the (213) twin boundary in MnP-type NiSi; RPBE (remark: not checked against measurements); GB energy: 0.669 J/m2
gas-phase dissociation BCl(NEt2)⁻ → BCl + NEt2⁻; ωB97M-V//ωB97X-D3(BJ) (remark: not checked against measurements); ΔE_diss(0 K): 3.54 eV
alpha-cristobalite SiO₂ (101) surface carrying 4.9 × 10¹⁴ single silanols/cm², band of the O-H stretch of OH bonded to Hf (the 2nd highest in wavenumber of 3 such; one mode per cell) at the reacting site before the step Hf-O-H* + HfCl4 → Hf-O-HfCl3* + HCl (earlier: HfCl4 binds at O-H and loses Cl as HCl, then H2O replaces the grafted group's Cl with OH, releasing HCl (three times)), cell area 1.6 nm²; r²SCAN+rVV10 (remark: not checked against measurements); infrared intensity per cell for polarization perpendicular to the surface: 0.3 km/mol
β-gallium sesquioxide [C2/m], Zn_{Ga}, charge 0, spin 1/2, on the Ga site with 4 O at a mean 1.84 Å, about Cs symmetry, nucleus: Ga with 6 O at 1.92 to 2.08 Å, 2.05 Å from the atom with the most spin, mean of 2 alike; DD-PBE0 on HSE06 geometries (remark: the isotropic part lacks core polarization); isotropic hf interaction constant a of ⁶⁹Ga: -50.8 MHz; ⁶⁹Ga anisotropic hyperfine parameter b (A∥ = a + 2b): -0.62 MHz
bare Cu(111), ordered monolayer of the sulfonic acid C4H10O3S (R-SO3H → RSO3* + ½ H2, R = butyl); r²SCAN+rVV10 on rev-vdW-DF2 geometries (remark: this kind of calculation missed its lab check); grafting density giving the lowest per-molecule energy (of 3.64, 4.55 and 5.21): 4.55 molecules/nm²
(2×1) phase of H-covered Si(001), reaction AsH3(g) + H* → AsH2* + H2(g) (exchange with a surface group; the two bonds swap partners) at a surface Si atom, 2.36 nm² surface cell; ωB97M-V//r²SCAN+rVV10 (remark: not checked against measurements); adsorption energy before reaction (negative if bound): -0.28 eV; reaction energy after desorption of the gaseous product, relative to the separated reactants: -0.36 eV; product-complex energy relative to the separated reactants (products adsorbed, not yet desorbed): -0.39 eV; desorption energy of the gas-phase product: 0.03 eV
In-Ga-Zn oxide (amorphous, 5:1:6 metal atomic ratio), In atom (bonded to 4 O; to 5 O without the defect; 2.72 Å from the defect) at an O vacancy holding one H (charge -1; as H on metal; the missing O was bonded to 1 In, 1 Ga and 1 Zn; nearest metals Ga at 1.8 Å, Zn at 2.1 Å, In at 2.7 Å, In at 3.0 Å and Zn at 3.0 Å); DFT-r2SCAN (remark: such values missed their lab check, which had only other elements; a learned potential made the glass; it may ionize in a larger cell; metals trap two of the electrons, and in HSE06 such forms are almost never as stable as charge +1; includes a lasting rearrangement of the glass); ¹¹⁵In NQCC (C_Q): -268 MHz; quadrupolar asymmetry parameter ηQ: 0.84
Cu₂O(100) slab with 5.6 bridge-bonded OH per nm² (native Cu oxide model), inhibitor layer of aniline (bound by aniline + OH* → C6H6N* + H2O), 1.43 nm² supercell; r²SCAN+rVV10 (remark: this method missed its lab check on layers' densities and losses); coverage-dependent reaction energy per added molecule (4.2 to 4.9 molecules per nm²): 0.27 eV
R-stacked bilayer MoSe₂ sliding from the AbA BcB to the AbA CaC configuration, +2% in-plane biaxial strain, sites labeled bottom to top, uppercase for anions and lowercase for cations; DFT (LDA) (remark: the same calculation in r2SCAN+rVV10 missed its lab check); Frenkel–Kontorova width of a shear-type domain wall: 3.15 nm
gas-phase reaction Al(CH3CH(CH3)O)I2 → Al(CH3CHO)I2 + CH3; r²SCAN-D4//PBE0-D3(BJ) (remark: not checked against measurements); ΔHr(T = 298 K): 326.6 kJ mol⁻¹
gaseous SO3, name: sulfur trioxide; r²SCAN-D4//ωB97X-D3(BJ) (remark: this method's mean absolute error is over its lab check's limit); vertical ionisation energy (VIE): 12.46 eV; adiabatic electron affinity (EA_a): 2.26 eV
initially pristine wurtzite ZnO(101̄0) with HCl adsorbed at 0.7 nm⁻², reaction HCl(g) → HCl(surface, split or whole), 1.34 nm² surface cell; HSE06//r²SCAN+rVV10 (remark: not checked against measurements); mean energy change of the reaction on going from zero to this coverage: -1.99 eV
LaGeI [P-3m1], r2SCAN structure; HSE06 + Boltzmann transport with a constant relaxation time (remark: the same calculation in r2SCAN missed its lab check on Hall coefficients for a constant mean free path; without dispersion, so weakly bound layers or chains may lie too far apart; so anisotropic that a polycrystal's value can lie far from the mean; numerically unsure, as it hardly conducts in one direction); ordinary low-field Hall coefficient RH for B ∥ a at 295 K (negative for electrons): -1.99 ×10⁻¹⁰ m³/C; RH (ordinary, B → 0, B ∥ c, T = 295 K, negative if electron-like): -3.95 ×10⁻¹⁰ m³/C; ordinary Hall coefficient R0 in the weak-field limit at 295 K, averaged over directions (negative for electron-like carriers): -2.64 ×10⁻¹⁰ m³/C
a-InGaZnO₄ (cooling rate 270 K/ps), O atom (neighbours Ga at 1.85 Å (which has 4 O), Ga at 1.90 Å (4 O), Ga at 1.98 Å (5 O)), quenched structure 6, no defects; DFT-r2SCAN (remark: not checked against measurements; a learned potential made the glass); O 1s binding energy shift in the initial-state approximation, relative to the O mean in the pristine film: 0.06 eV
m-hafnium(IV) oxide, Nᵢ-Nᵢ pair, charge -1, spin 1/2, about Ci symmetry, nucleus: Hf with 7 O at 2.04 to 2.28 Å and 1 N at 2.43 Å, 2.43 Å from the atom with the most spin, mean of 2 alike; r²SCAN on HSE06 geometries (remark: hardly checked against measurements for such a metal; the orbital term is left out, and may be large; the isotropic part lacks core polarization); isotropic hyperfine coupling constant of ¹⁷⁷Hf: 21.4 MHz; ¹⁷⁷Hf anisotropic hyperfine parameter b (A∥ = a + 2b): 2.62 MHz
a-Al₂O₃ (7.2 F/nm²), surface F atom (bonded to 2 Al; 0.1 Å above the adsorbate-free surface's top heavy atom) beside intact adsorbed WF6, θ = 0.90 nm⁻²; r²SCAN ΔSCF on r²SCAN+rVV10 geometries (remark: its lab check passed, but had no case like this; one small patch, and a learned potential made the glass; the surface is metastable, as it has a lower form; a bond of the surface opens); F 1s core-electron binding energy (CEBE) from the adsorbate-free substrate's vacuum level on a scale anchored to one measured line: 693.05 eV
bare Rh(111), surface Rh atom (bonded to 9 Rh, and to 2 C of the adsorbate; 0.2 Å above the adsorbate-free surface's top heavy atom) beside reacted thiophene (rearranged), coverage 1.01 per nm²; r²SCAN+rVV10 (remark: other products may be lower); shortest Rh–Rh bond length: 2.64 angstrom; max. Rh-Rh bond distance: 2.81 angstrom; smallest r(Rh–C) to the adsorbed species: 2.14 angstrom; longest Rh–C bond length to the adsorbate: 2.27 angstrom
In-Ga-Zn oxide (amorphous, 5:1:3 metal atomic ratio), O atom (neighbours Zn at 2.06 Å (which has 5 O), In at 2.09 Å (5 O), In at 2.12 Å (6 O), In at 2.46 Å (5 O)), no defects, quench #3, broadening = 1 eV, energy calibrated to expt. ZnO peak; r²SCAN with a full core hole (remark: such values missed their lab check; a learned potential made the glass); E_onset (O K-edge, σ = 0.25 Mb): 531.40 eV; center of gravity of the O K-edge absorption from 528 to 548 eV: 538.18 eV; O K-edge NEXAFS peak position (1st of 2): 533.2 eV; hν at the 2nd of 2 O K-edge absorption maxima: 537.9 eV
N_O in amorphous In-Zn oxide (In:Zn = 1:2), O site originally coordinated by two Zn (1.95, 2.03 Å) and two In (2.12, 2.51 Å), Fermi level at the CBM, relative to ½N₂ and ½O₂; DFT-HSE06 (remark: a learned potential made the glass; not checked against measurements, and a related check on crystals missed; one site in one model; includes a lasting rearrangement of the glass); formation energy of the defect in the +1 charge state: 5.22 eV
pristine Ru(0001), C atom (bonded to 3 H and C) of intact adsorbed Pt(MeCp)Me3, θ = 0.99 nm⁻²; PBEsol ΔSCF on r²SCAN+rVV10 geometries (remark: not checked against measurements; partly dissociated, with a bond stretched by over 18%; at best metastable, as a reacted form is lower); core-level C 1s binding-energy shift (relative to C bonded to 3 H and C in gaseous Pt(MeCp)Me3, after adding the adsorbate-free surface's work function): -0.72 eV
loss of I⁻ from GeCl₂I₂ on gas-phase electron attachment to leave neutral GeCl₂I; ωB97M-V//ωB97X-D3(BJ) (remark: not checked against measurements); thermochemical reaction threshold ΔE(0 K): -0.60 eV
one Ni atom on a free-standing octahedral (1T) ZrS₂ monolayer missing one S atom from the upper face and a nearest S atom from the lower face, where the atom settles on the sheet; r²SCAN+rVV10; Bader charge on the Ni atom: -0.56 e; shortest Ni-S distance: 2.21 angstrom; shortest Ni-Zr distance: 2.55 angstrom
Ti–O bond cleavage in Ti(OH)₂F-OTi(OH)₃ (a cluster model of TiO₂) by HF together with H₃O⁺ in aqueous solution, explicit solvation by 3 extra waters, 1 molar etchant in preassociated form, bond from metal to entering group formed first; ωB97M-V/SMD//B3LYP-D4 (remark: this method missed its lab check; includes the metal's uptake of water; the metal may hold too few waters; forms with a further bridge, which can be much lower, were left out); E_elec(RC) rel. to isolated reactants: -90.6 kJ mol⁻¹; first-intermediate electronic energy (after the metal binds a new group other than water, before bond cleavage) referenced to the reactants at infinite separation: -157.5 kJ mol⁻¹; electronic energy of the hydrogen-transfer transition state (TS2) referenced to the infinitely separated reactants: -112.2 kJ mol⁻¹; electronic energy, with respect to the isolated reactants, of the second intermediate with the bond unbroken and a new group other than H2O bound to the metal centre: -127.2 kJ mol⁻¹; electronic energy change from the separated reactants to transition state 3 (Ti-O bond dissociation): -91.3 kJ mol⁻¹; electronic energy ΔE of the product complex referenced to the free reactants: -118.9 kJ mol⁻¹
In-Ga-Zn oxide (amorphous, 4:2:3 metal atomic ratio), In atom (bonded to 5 O; 3.72 Å from the defect) at an O vacancy holding one H (charge -1; as H on metal; the missing O was bonded to 3 In; nearest metals In at 1.4 Å, In at 2.1 Å, In at 2.3 Å, Zn at 2.9 Å and Zn at 3.3 Å); DFT-r2SCAN (remark: not checked against measurements; a learned potential made the glass; it may ionize in a larger cell; metals trap two of the electrons, and in HSE06 such forms are almost never as stable as charge +1; without the cell's charged background, about 0.2 eV higher per unit of positive charge; with the core hole its sign may differ); In 1s binding energy shift in the initial-state approximation, relative to the In mean in the pristine film: 0.06 eV; defect-induced initial-state shift in the In 1s binding energy of the same atom: 0.07 eV
cubic ruthenium monoaluminide [Pm3̄m], step running parallel to [010] on Al-terminated (100) terraces, unreconstructed single-layer step, vicinal (201) surface, terrace width 6.0 Å, most stable edge termination in PBEsol at mid-range chemical potentials, lowest-coordinated atom 6-fold Al, excess of 0.5 Al atoms per period relative to bulk plus terraces; r²SCAN+rVV10 on rescaled PBEsol geometries (remark: such dipoles came out smaller than the few measured ones); electric dipole moment of one repeat length of step (positive for work function change ΔΦ < 0): -0.437 D
antipolar o-Hf₀.₅Zr₀.₅O₂ (Pbca) containing 6.25% Al and 3.12% Ge on a cation basis plus compensating V_O on 1.56% of the O sublattice, unstressed, disorder represented by a single Zr₁₅Hf₁₄Al₂GeO₆₃ quasirandom cell; r²SCAN+rVV10; mean qB(Al): 2.60 e; mean qB(Hf): 2.72 e; mean qB(Zr): 2.69 e; mean qB(Ge): 2.46 e; mean qB(O): -1.37 e
AlCl₃/β-Si₃N₄(0001) (clean surface), molecular adsorption, coverage 0.67 nm⁻²; r²SCAN+rVV10 (remark: not checked against measurements; the surface is metastable, as it has a lower form; at best metastable, as a reacted form is lower in r2SCAN+rVV10); energy of adsorption from half an isolated Al₂Cl₆ molecule: -3.49 eV
amorphous indium-zinc oxide (1:1 In:Zn), Zn atom (bonded to 4 O; to 5 O without the defect; 3.59 Å from the defect) at interstitial H (charge -1; as a hydroxyl; nearest metals Zn at 2.4 Å, Zn at 2.4 Å, Zn at 2.5 Å, In at 2.7 Å and In at 3.0 Å); HSE06 on r²SCAN geometries (remark: such values missed their lab check; a learned potential made the glass; it may ionize in a larger cell; metals trap two of the electrons, and in HSE06 such forms are almost never as stable as charge +1; the sign means little, as η is near 1); ⁶⁷Zn C_Q: -21.0 MHz
α-gallium mononitride, Hᵢ-Vac_{Ga} pair, total magnetization (μB): 1 for q = +1, 2 for q = 0; DD-r²SCAN (remark: the spin is unsure; may be a broken-symmetry spin state; such values missed their lab check); vertical emission energy for recombination of a conduction band electron with the defect in charge state +1: 2.17 eV; vertical absorption energy for exciting an electron from the defect at charge 0 to the conduction band: 3.36 eV; vertical emission energy for radiative hole capture at charge state 0: 0.33 eV; vertical optical transition energy for hole ionization at q = +1: 1.52 eV
polar Pca2₁ phase of Hf₀.₅Zr₀.₅O₂ with 6.25 cat.% Ti, (111)-oriented film at +2% biaxial strain, single Hf₁₅Zr₁₅Ti₂O₆₄ special quasirandom structure; r²SCAN+rVV10; cell volume normalized per cation site: 34.03 Å³; mean polar displacement of the anions from their fluorite sites: 0.246 angstrom; average in-plane stress (positive = tensile, negative = compressive): 5.6 GPa
A-type lanthanum sesquioxide, Oᵢ-Hᵢ pair, charge 0, spin 1/2, about Cs symmetry, nucleus: O with 4 La at 2.35 to 2.50 Å, 2.7 Å from the atom with the most spin; r²SCAN on HSE06 geometries (remark: this charge is never the stable one; in a test radical the isotropic part was over 25% off the all-electron value); a_iso(¹⁷O): -3.42 MHz; ¹⁷O anisotropic HFCC A_aniso (A∥ = A_iso + 2A_aniso): -3.40 MHz
In-Ga-Zn oxide (amorphous, 2:1:1 metal atomic ratio), O atom (bonded to 3 In and 1 Ga at 1.97 to 2.34 Å), quenched structure 2, no defects; HSE06 on r²SCAN geometries (remark: such values missed their lab check; a learned potential made the glass); ¹⁷O quadrupolar coupling constant C_Q: -3.89 MHz